Calculated properties

At the HISS + one-dimensional multiphonon theory with HSE06 coupling level, a tantalum interstitial in GaN (net magnetization 1 μB (q = +4), 0 μB (q = +3), metastable geometry for q = +3) (remark: the same atoms are lower as another defect; an unsure charge correction; other routes probably dominate; such values missed their lab check badly, and real capture can be far faster) shows a σn (direct multiphonon, 300 K, q = +4) of 1.8e-21 cm².

According to r²SCAN + one-dimensional multiphonon theory with HSE06 coupling, a rhodium interstitial in GaAs (total magnetic moment 1 μB for q = 0 and 0 μB for q = -1) (remark: one vibration describes it poorly; other routes probably dominate; such values missed their lab check badly, and real capture can be far faster) has a σn (direct multiphonon, 300 K, q = 0) of 8e-23 cm².